Calculations on tin-doped ZrO$_2$ in the polar Pca2_1 phase, Sn on 25% of cation sites (stress-free, one quasi-random Zr24Sn8O64 cell, uniform polarization reversal through the tetragonal structure) with PBEsol (remark: the same calculation in r2SCAN+rVV10 missed its lab check; real films switch at far lower fields) yield a forward intrinsic coercive field (maximum-slope estimate from the switching path) of 12.1 MV/cm and an E$_c$ (intrinsic, max. path slope, backward) of 7.2 MV/cm.
Calculations on neodymium-doped ZrO$_2$ in the polar Pca2_1 phase, Nd on 6.25% of cation sites with compensating V_O on 1.56% of O sites (stress-free, one quasi-random Zr30Nd2O63 cell, uniform polarization reversal through the tetragonal structure) with r2SCAN+rVV10 (remark: this method missed its lab check; real films switch at far lower fields) yield a forward intrinsic coercive field (maximum-slope estimate from the switching path) of 7.9 MV/cm and an E$_c$ (intrinsic, max. path slope, backward) of 4.4 MV/cm.
Calculations on cerium-doped Hf$_{0.25}$Zr$_{0.75}$O$_2$ in the polar Pca2_1 phase, Ce on 6.25% of cation sites (stress-free, one quasi-random Zr23Hf7Ce2O64 cell, uniform polarization reversal through the tetragonal structure) with PBEsol (remark: the same calculation in r2SCAN+rVV10 missed its lab check; real films switch at far lower fields) yield a forward intrinsic coercive field (maximum-slope estimate from the switching path) of 10.0 MV/cm and an E$_c$ (intrinsic, max. path slope, backward) of 9.7 MV/cm.
Calculations on cerium-doped ZrO$_2$ in the polar Pca2_1 phase, Ce on 6.25% of cation sites ((001) film at -1% biaxial strain, one quasi-random Zr30Ce2O64 cell, uniform polarization reversal through the tetragonal structure) with r2SCAN+rVV10 (remark: this method missed its lab check; real films switch at far lower fields) yield a forward intrinsic coercive field (maximum-slope estimate from the switching path) of 9.1 MV/cm and an E$_c$ (intrinsic, max. path slope, backward) of 8.6 MV/cm.